When the reaction Ru(CH3)Cp(CO)2* → Ru(cyclo[CCHCHCHCH])(CH3)(CO)2* + H* on Ru(0001) precovered with 7.5 NH per nm² (slab area 1.59 × 10⁻¹⁴ cm² per cell) is calculated with r2SCAN+rVV10//rev-vdW-DF2 (remark: the same calculation in rev-vdW-DF2 missed its lab check on clean surfaces' barriers; the layer has a lower arrangement that the search missed), the barrier height from the adsorbed reactant to the transition state is 0.32 eV, the transition-state energy relative to the gas-phase reactant is -2.45 eV and the transition-state energy relative to that on the clean surface, both referenced to the gas phase is 0.70 eV. When the reaction N2O* → N2* + O* on Ir(111) precovered with 2.5 Me-amd per nm² (1.61 nm² cell, Me-amd: N,N'-dimethylacetamidinate) is calculated with r2SCAN+rVV10//rev-vdW-DF2 (remark: the same calculation in rev-vdW-DF2 missed its lab check on clean surfaces' barriers), the barrier height from the adsorbed reactant to the transition state is 0.06 eV, the reverse reaction barrier with respect to separately adsorbed products is 2.05 eV and the transition-state energy relative to the gas-phase reactant is -1.19 eV. When HCHO* → HCO* + H* on Rh(111) precovered with 6.0 Cl/nm² (slab area 1.01 × 10⁻¹⁴ cm² per cell) is calculated with rev-vdW-DF2 (remark: this method missed its lab check on clean surfaces' barriers), the barrier height from the adsorbed reactant to the transition state is 0.17 eV, the reverse reaction barrier with respect to separately adsorbed products is 0.71 eV and the transition-state energy relative to that on the clean surface, both referenced to the gas phase is 0.54 eV.